DFT results

formula  symmetry  case  method  result
trigonal Rb3Au3Zn4  P-3m1  spin-orbit: if heavy  Ziman's formula (on r2SCAN's electron-phonon coupling, with PBEsol's spin-orbit correction)  temperature coefficient of the phonon-limited resistivity at 300 K (r2SCAN, with any spin-orbit correction) 0.343 % per K
rhombohedral CuCoO2  R-3m  temperature: 300  Boltzmann equation in PET-MAD, on a structure that the potential relaxed and DFT didn't  mean lattice thermal conductivity κ_L at 300 K (BTE, machine learning potential) 103.50 W/m·K; BTE-calculated κ_latt in the direction of easiest heat flow at 300 K (ML interatomic potential) 108.61 W/m·K; lattice thermal conductivity along the least conductive direction at 300 K (BTE, machine-learned potential) 100.94 W/m·K; κ_L,max/κ_L,min at 300 K (MLIP, BTE) 1.08; average lattice thermal conductivity without isotope scattering at 300 K from the Boltzmann transport equation with a machine-learned interatomic potential 106.11 W/m·K; MLIP-BTE average phonon linewidth normalized by frequency at 300 K 1.36 %
GeSi8As7  P2/m  temperature: 300  DFT (r2SCAN)  c-axis lattice thermal conductivity at 300 K from the Boltzmann transport equation with r2SCAN 4.21 W/m·K
cubic Mg4B6O12Te  I-43m  -  first-order quasi-harmonic phonons in HSE06 (with r2SCAN's k-mesh correction)  quasi-harmonic atomic volume at 300 K (HSE06) 10.42 Å³ per atom; HSE06 share of the thermal expansion from γ > 0 modes offset by γ < 0 modes at 300 K 23 %; linear thermal expansion coefficient along the a axis at 300 K (HSE06) 2.6 ppm/°C; HSE06 α_b at 300 K 2.6 ppm/°C; HSE06 α_c at 300 K 2.6 ppm/°C; CLTE in the direction of lowest expansion (HSE06, 300 K) 2.6 ppm/°C
Cu2BeSiSe4  I-42m  -  strained cells' levels (r2SCAN, without spin-orbit coupling)  valence-band deformation potential 1.8 eV
HfZr2TiReOs3  P4mm  -  PBEsol with the coupling to phonons, with spin-orbit coupling  linear specific heat coefficient including spin-orbit effects 14.02 mJ/(mol K²)
rhombohedral TmBN2  R-3m  -  DFT (r2SCAN)  mean atomic volume 13.4 Å³ per atom
SrGa4Al8O19  P63/mmc  -  DFT (r2SCAN)  magnetic moment 0.00 μB per atom